vapor-phase abstraction reaction of GeH₄ with oxygen atoms producing GeH₃ and OH / ωB97X-D3(BJ) / length of the reacting Ge–H bond in the first reactant 1.53 Å / Mayer bond order of the reacting Ge-H bond in the first reactant 0.96 / Hirshfeld charge of Ge in the first reactant 0.24 e